Computed values

- the gas-phase ligand exchange BH2Br + AlH3 → BH3 + AlH2Br: ωB97X-D3(BJ) bond length r(B–Br) (reactant 1, reacting bond) 1.89 Å, B–Br Mayer bond order in the first reactant (reacting bond) 1.34, Hirshfeld charge of B in the first reactant 0.15 e, bond distance d(Al–H) (reactant 2, reacting bond) 1.59 Å, Mayer bond index for the Al-H bond that reacts in the second reactant 0.95, aluminum partial charge in reactant 2 (Hirshfeld scheme) 0.49 e
- the reactant complex of the gas-phase protolysis BBr2OCH3 + CH3OH → BBr(OCH3)2 + HBr, singlet: ωB97X-D3(BJ) B–Br distance (bond broken in the reaction) 2.01 Å, bond order (Mayer) of the B–Br bond broken on going from reactants to products 1.13, H–O distance (bond broken in the reaction) 0.97 Å, bond order (Mayer) of the H–O bond broken on going from reactants to products 0.91, B-O bond distance (bond that forms during the reaction) 1.59 Å, bond order (Mayer) of the B–O bond formed on going from reactants to products 0.72
- prereactive complex in the gas-phase abstraction reaction of BBr3 with GeH3 forming BBr2 and GeH3Br, multiplicity: doublet: ωB97X-D3(BJ) B–Br distance (bond broken in the reaction) 1.94 Å, bond order (Mayer) of the B–Br bond broken on going from reactants to products 1.25, Ge-Br bond distance (bond that forms during the reaction) 3.22 Å, bond order (Mayer) of the Ge–Br bond formed on going from reactants to products 0.08